DFT-PBEsol gives the (001) surface of CdSe (P42/mnm) (4.3 Å film) an ionization potential (IP) of 6.00 eV. Measurements on CdSe (wurtzite, P63mc) find an ionisation energy of 6.62 eV (photothreshold).

DFT-PBEsol gives a (010)-oriented surface of ordered AlP0.8Sb0.2 (Cm, no. 8) (t_film = 7.9 Å) an ionization potential (IP) of 5.51 eV.

r2SCAN+D3(BJ) predicts that a sheet of Na2ZrCl6 (R-3, no. 148) (1 ML) has an ionization potential (IP) of 8.56 eV.

HLE17 predicts that a sheet of RhPCl2 (P3m1, no. 156) (2-layer-thick film) (remark: doubtful) has an ionization potential (IP) of 8.95 eV.

DFT-HSE06 gives the (11-20) surface of Ge2SeTe (R3m) (6.1 Å film) an ionization potential (IP) of 5.26 eV.

DFT-r2SCAN predicts that the (001) surface of InGa2AlO6 (C2/c) (5.2 Å film) has an ionization potential (IP) of 7.25 eV.

DFT-PBEsol gives a (100) film of InGaN2 (about 8 Å thick ({11-20} on the underlying hexagonal axes), with Sc for the outermost In) an ionization potential (IP) of 4.53 eV.

DFT-HSE06 gives a (100)-oriented surface of CsBeF3 (P2_12_12_1, no. 19) (t_film = 9.6 Å) an ionization potential (IP) of 8.37 eV.

DFT-HSE06 gives a (110)-oriented surface of Ba2V2O7 (C2/m, no. 12) (t_film = 18.5 Å) an ionization potential (IP) of 6.66 eV.

DFT-PBEsol gives a (010)-oriented surface of Al4PAsSb2 (Cm, no. 8) (t_film = 4.1 Å) an ionization potential (IP) of 5.43 eV.

TASK gives a sheet of TeO3 (C2/m, no. 12) (2-layer-thick film) an ionization potential (IP) of 9.72 eV.

DFT-r2SCAN predicts that a (010)-oriented surface of Rb2CdZn2S4 (C2/m, no. 12) (t_film = 3.9 Å) has an ionization potential (IP) of 4.62 eV.